First-principles data

| Crystal | Symmetry | System | Theory | Remark | Formation energy [eV] |
|---|---|---|---|---|---|
| Ba3CaSe4 | P4/mmm | neutral Ba vacancy (site 1 of 2), 32-atom cell, from the pure elements | MS0 | doubtful: it includes the strain energy of another functional's geometry | 7.07 |
| monoclinic Sn2In5 | C2/m | neutral In vacancy (site 1 of 3), In-rich case, periodic cell with 28 atoms | PBEsol | - | 0.32 |
| Mg8In | I4/mmm | neutral Mg vacancy (next to 2 In and 10 Mg), 27-atom cell, Mg-rich | PBEsol | - | 0.87 |
| Rb2GeAs2 | Ibam | neutral Rb interstitial, 30-atom cell, from the pure elements | AM05 | doubtful: it includes the strain energy of another functional's geometry | 0.98 |
| hexagonal potassium vanadium antimonide (KV3Sb5) | P6/mmm | neutral Sb vacancy (6-fold site), 27-atom supercell, referenced to the pure elements | MACE-MPA-0 (machine-learned potential) | - | 3.12 |
| monoclinic Pt5Ge | C2/m | neutral Pt vacancy (next to 1 Ge and 11 Pt), Pt-rich case, periodic cell with 36 atoms | PBEsol | - | 0.89 |
| tetragonal Ga5Mg2 | I4/mmm | neutral Ga on the Mg site, Mg-rich case, periodic cell with 28 atoms | r2SCAN | - | 1.19 |
| monoclinic GaIn6P4As3 | Cm | neutral As vacancy (site 1 of 3), 28-atom supercell, referenced to the pure elements | HSE06 | doubtful: it includes the strain energy of another functional's geometry | 3.16 |
| tetragonal USiS | P4/nmm | neutral H in an interstitial position, 24-atom supercell, referenced to the pure elements | PBEsol+D4 | doubtful: it includes the strain energy of another functional's geometry | 0.18 |
| monoclinic Hg6SeTe5 | P2 | neutral Te vacancy (site 1 of 3), 24-atom supercell, referenced to the pure elements | PBEsol | - | 1.00 |
| monoclinic C2BiO3 | C2/m | neutral O vacancy (1-fold site), 36-atom supercell, referenced to the pure elements | OFR2 | doubtful: it includes the strain energy of another functional's geometry | 3.67 |
| tetragonal Cd5S2Se3 | I-4m2 | neutral Cd vacancy (next to 4 S), 30-atom supercell, referenced to the pure elements | PET-OMat-S (machine-learned potential) | - | 3.84 |
| trigonal Nb2Ba3LiO9 | P-3m1 | neutral O vacancy (next to 1 Li and 1 Nb), 30-atom supercell, referenced to the pure elements | r2SCAN | - | -0.61 |
| trigonal Al3AgY3Ge2 | P31m | neutral Ge vacancy, 27-atom supercell, referenced to the pure elements | PET-MAD-S 1.6 (machine-learned potential) | - | 2.14 |
| cubic IrMoNbZr | F-43m | neutral Zr on the Ir site, 32-atom supercell, referenced to the pure elements | HSE06 | doubtful: it includes the strain energy of another functional's geometry | 3.06 |
| cubic Cu3MoSe4 | P-43m | neutral Se on the Mo site, 32-atom supercell, referenced to the pure elements | MACE-MPA-0 (machine-learned potential) | - | 3.79 |
| monoclinic Ca4SrS5 | C2/m | neutral S vacancy (next to 5 Ca and 1 Sr), 30-atom supercell, referenced to the pure elements | HSE06 | doubtful: it includes the strain energy of another functional's geometry | 5.08 |
| Sr2CdTeO6 | C2/m | neutral O vacancy (4-fold site), 30-atom cell, from the pure elements | PBEsol | - | 2.82 |
| monoclinic Zr2La2GeO9 | C2/m | neutral Ge on the Zr site (site 1 of 2), 28-atom supercell, referenced to the pure elements | r2SCAN | - | 5.36 |
| NiAs-type magnesium selenide | - | neutral Mg vacancy, Se-rich case, periodic cell with 36 atoms | PET-OMat-S (machine-learned potential) | - | 0.98 |
| In8P7As | Pmmm | neutral P vacancy (site 3 of 4), 32-atom cell, from the pure elements | PBEsol | - | 0.08 |
| spinel cadmium indium oxide | Fd-3m | neutral Ti in an interstitial position, 28-atom supercell, referenced to the pure elements | HSE06 | doubtful: it includes the strain energy of another functional's geometry | 1.72 |
| monoclinic Al5Ag7Y | C2 | neutral Ag on the Al site (site 3 of 3), 26-atom supercell, referenced to the pure elements | LDA | doubtful: it includes the strain energy of another functional's geometry | 0.27 |
| In3GaSb4 | C2 | neutral In vacancy (site 2 of 2), 24-atom cell, from the pure elements | vdW-DF-C09 | doubtful: it includes the strain energy of another functional's geometry | 0.99 |